Computed values

## Mg2TaN3 (Cmc21)
a learned potential, on slabs that it relaxed and DFT didn't results
mean surface energy γ of the equilibrium morphology (slabs relaxed by ML force field, not by DFT): 1.882 J/m²
area fraction of the dominant facet family in the Wulff shape (MLIP-relaxed slabs, no DFT relaxation): 36 %
flatness of the Wulff polyhedron based on surface slabs relaxed only with a machine-learned force field: 1.31
Wulff shape elongation (MLIP-relaxed slabs, no DFT relaxation): 1.06
Wulff particle sphericity Ψ (surface slabs relaxed by a machine-learning force field, not DFT): 0.91

## La9Ni5O19 (#42)
a learned potential, on slabs that it relaxed and DFT didn't results
mean surface energy γ of the equilibrium morphology (slabs relaxed by ML force field, not by DFT): 1.272 J/m²
area fraction of the dominant facet family in the Wulff shape (MLIP-relaxed slabs, no DFT relaxation): 28 %
flatness of the Wulff polyhedron based on surface slabs relaxed only with a machine-learned force field: 1.01
Wulff shape elongation (MLIP-relaxed slabs, no DFT relaxation): 1.01
Wulff particle sphericity Ψ (surface slabs relaxed by a machine-learning force field, not DFT): 0.95

## Ca2HfO4 (#55)
a learned potential, on slabs that it relaxed and DFT didn't results
mean surface energy γ of the equilibrium morphology (slabs relaxed by ML force field, not by DFT): 1.35 J/m²
area fraction of the dominant facet family in the Wulff shape (MLIP-relaxed slabs, no DFT relaxation): 32 %
flatness of the Wulff polyhedron based on surface slabs relaxed only with a machine-learned force field: 1.01
Wulff shape elongation (MLIP-relaxed slabs, no DFT relaxation): 1.26
Wulff particle sphericity Ψ (surface slabs relaxed by a machine-learning force field, not DFT): 0.92

## Cu4Ge4Sc3 (#71)
a learned potential, on slabs that it relaxed and DFT didn't results
mean surface energy γ of the equilibrium morphology (slabs relaxed by ML force field, not by DFT): 1.65 J/m²
area fraction of the dominant facet family in the Wulff shape (MLIP-relaxed slabs, no DFT relaxation): 39 %
flatness of the Wulff polyhedron based on surface slabs relaxed only with a machine-learned force field: 1.124
Wulff shape elongation (MLIP-relaxed slabs, no DFT relaxation): 1.02
Wulff particle sphericity Ψ (surface slabs relaxed by a machine-learning force field, not DFT): 0.95

## BiGaO4 (#65)
a learned potential, on slabs that it relaxed and DFT didn't results
mean surface energy γ of the equilibrium morphology (slabs relaxed by ML force field, not by DFT): 0.784 J/m²
area fraction of the dominant facet family in the Wulff shape (MLIP-relaxed slabs, no DFT relaxation): 78 %
flatness of the Wulff polyhedron based on surface slabs relaxed only with a machine-learned force field: 1.24
Wulff shape elongation (MLIP-relaxed slabs, no DFT relaxation): 1.18
Wulff particle sphericity Ψ (surface slabs relaxed by a machine-learning force field, not DFT): 0.84

## NSc2Zn (#63)
a learned potential, on slabs that it relaxed and DFT didn't results
mean surface energy γ of the equilibrium morphology (slabs relaxed by ML force field, not by DFT): 1.65 J/m²
area fraction of the dominant facet family in the Wulff shape (MLIP-relaxed slabs, no DFT relaxation): 39 %
flatness of the Wulff polyhedron based on surface slabs relaxed only with a machine-learned force field: 1.05
Wulff shape elongation (MLIP-relaxed slabs, no DFT relaxation): 1.07
Wulff particle sphericity Ψ (surface slabs relaxed by a machine-learning force field, not DFT): 0.92

## Cs2Hg3Se4 (Ibam), face: (1 0 1)
a learned potential, on slabs that it relaxed and DFT didn't results
mean surface energy γ of the equilibrium morphology (slabs relaxed by ML force field, not by DFT): 0.30 J/m²
area fraction of the dominant facet family in the Wulff shape (MLIP-relaxed slabs, no DFT relaxation): 39 %
flatness of the Wulff polyhedron based on surface slabs relaxed only with a machine-learned force field: 1.19
Wulff shape elongation (MLIP-relaxed slabs, no DFT relaxation): 1.236
Wulff particle sphericity Ψ (surface slabs relaxed by a machine-learning force field, not DFT): 0.94
Wulff area fraction of {101} from slabs relaxed with a machine-learned potential and not with DFT: 0.00 %

## MoNb5 (#12)
a learned potential, on slabs that it relaxed and DFT didn't results
mean surface energy γ of the equilibrium morphology (slabs relaxed by ML force field, not by DFT): 2.76 J/m²
area fraction of the dominant facet family in the Wulff shape (MLIP-relaxed slabs, no DFT relaxation): 21.6 %
flatness of the Wulff polyhedron based on surface slabs relaxed only with a machine-learned force field: 1
Wulff shape elongation (MLIP-relaxed slabs, no DFT relaxation): 1
Wulff particle sphericity Ψ (surface slabs relaxed by a machine-learning force field, not DFT): 0.96